Sr2NiAgP2 in P-6m2 was studied in r²SCAN, where its mean Bader charge (Sr) equals 1.42 e, its mean Bader charge (Ni) equals -0.24 e, its mean Bader charge (Ag) equals -0.24 e and its mean Bader charge (P) equals -1.18 e. Within HSE, Sr2AlZrO6 in Fm-3m is found to have a calculated band gap of 0.00 eV. Within r²SCAN, NaErS2 in R-3m is found to have a mean Bader basin volume (Na) of 9.2 Å³, a mean Bader basin volume (Er) of 14.7 Å³ and a mean Bader basin volume (S) of 32.3 Å³. SrCeSiO5 in #15 was studied in r2SCAN with spin–orbit coupling, where its r2SCAN gap with the coupling equals 2.38 eV. Sc4IrIn3 in P4/mmm was studied in r²SCAN (remark: metallic, and in good metals electrons carry most of the heat), where its bulk over shear modulus equals 1.73, its longitudinal sound speed equals 4.54 km/s, its transverse sound speed equals 2.59 km/s, its mean sound speed equals 2.88 km/s, its Debye temperature equals 312 K and its minimum lattice thermal conductivity equals 0.71 W/(m K). the Ta-Nb-Au compound Ta2Nb5Au in #139 was studied in r²SCAN, where its electrons per atom (filled shells, Ta 5d) equals 4.0, its band centre from the Fermi level (filled shells, Ta 5d) equals -1.69 eV, its electrons per atom (filled shells, Nb 4d) equals 4.3, its band centre from the Fermi level (filled shells, Nb 4d) equals -1.79 eV, its electrons per atom (filled shells, Au 5d) equals 9.4 and its band centre from the Fermi level (filled shells, Au 5d) equals -5.71 eV. Within r²SCAN, the Ca-Pt-Tl-Pb compound Ca3Pt3Tl2Pb in #38 is found to have a plasma frequency of 3.79 eV, a rms Fermi velocity of 5.75 ×10⁵ m/s, a resistivity times mean free path of 21.9 ×10⁻¹⁶ Ω m², a lowest plasma frequency of 3.64 eV, a highest plasma frequency of 3.95 eV and a resistivity times mean free path along best axis of 20.8 ×10⁻¹⁶ Ω m². The 119Sn Mössbauer spectrum of Ti-Co-Ni-Sn compound TiCoNiSn in #216 was studied in r²SCAN, where its isomer shift against CaSnO3 or SnO2 (Sn) equals 1.18 mm/s, its quadrupole splitting (Sn) equals 0.12 mm/s, its field gradient Vzz (Sn) equals -1.45 ×10²¹ V/m² and its field gradient's asymmetry (Sn) equals 0.00.